Simulation summary

Crystal & Space group & Case & Functional & Remark & Effective mass of electrons [m_0] & experimental value \\
\hline
PtHfS$_4$ & P2/m & - & r2SCAN+D3(BJ) & doubtful: the cell's symmetry or starting geometry may have kept it from a lower structure & 0.44 & - \\
PbCsIBr$_2$ & P4/mmm & - & r2SCAN & - & 0.19 & - \\
PtZrS$_2$Se$_2$ & Pm & - & PBE+D3(BJ) & - & 0.51 & - \\
Ge$_2$SiCN$_4$O$_2$ & P1 & - & r2SCAN & - & 0.55 & - \\
Y2AgAuTi4O12 & Pm & - & PBE & - & 6.22 & - \\
ordered Zr$_{0.25}$Ti$_{0.75}$O$_2$ & C222 & - & PBE & - & 0.69 & - \\
Tl4InGa3Se8 & P-42m & - & PBEsol & - & 0.36 & - \\
Al3GaNAs3 & Cm & - & rev-vdW-DF2 & - & 0.11 & - \\
MoSeTe & P-3m1 & sheet, 2 layers & PBEsol & - & 0.60 & - \\
Bi3SbSe3Te3 & - & sheet & r2SCAN & - & 0.12 & - \\
Sn$_3$S$_2$Se$_4$ & Cm & - & PBE+rVV10L & - & 0.34 & - \\
beta-Li$_3$PO$_4$ & Pmn2$_1$ & - & PBE+U & - & 0.61 & - \\
In2Al3GaN6 & Cm & - & PBE & - & 0.18 & - \\
ZrSi$_2$N$_4$ & P2$_1$/m & - & GFN1-xTB (tight binding) & doubtful & 5.20 & - \\
Rb$_3$Ge$_3$Br$_2$ClI$_6$ & Cm & - & LDA & - & 0.10 & - \\
Nb$_2$Ta$_2$Ba$_5$O$_{15}$ & P$\bar{3}$m1 & - & PBE & - & 0.85 & - \\
BiK$_2$SbO$_6$ & R3 & - & PBE & - & 0.52 & - \\
3R-MoSe2 & R3m & - & r2SCAN & - & 0.57 & MoSe2 (P63/mmc): electron mass 0.8 m_e (monolayer) \\
PbF$_4$ & I4/mmm & - & r2SCAN+D3(BJ) & - & 0.67 & - \\
ordered YSc$_{0.5}$Al$_{0.5}$N$_2$ & I4/mmm & - & PBE & doubtful & 0.25 & - \\
In2AlAs3 & Pm & - & r2SCAN & - & 0.06 & - \\
ordered AlAs$_{0.75}$P$_{0.25}$ & P$\bar{4}$3m & - & PBEsol & - & 0.30 & - \\
SnSiGe4N8 & Pm & - & LDA & - & 0.31 & - \\
monoclinic Li$_2$SO$_4$ & - & - & r2SCAN & - & 0.63 & - \\
TiO2 & P6222 & - & rSCAN & - & 1.21 & TiO2 (anatase, I41/amd): electron mass 1 m_e (smallest effective mass, slightly oxygen-deficient) \\
ordered Mg$_{0.6}$Zn$_{0.4}$O & C2/m & - & PBE & - & 0.28 & - \\
InGaS2 & R3m & sheet, 2 layers & PBEsol & - & 0.20 & - \\
ordered NaMgSb$_{0.5}$P$_{0.5}$ & Cm & - & r2SCAN & - & 0.17 & - \\
GaAl$_2$In$_9$Se$_{12}$ & P31m & - & vdW-DF2 & - & 0.09 & - \\
ordered Al$_{0.5}$Ga$_{0.5}$P & Cm & - & PBEsol & doubtful & 0.35 & - \\
InAlSTe & C2 & - & revTPSS & doubtful: the gap is so narrow that the bands may be inverted & 0.36 & - \\
Au$_6$AsPS$_6$ & R3 & - & PBEsol & - & 0.35 & - \\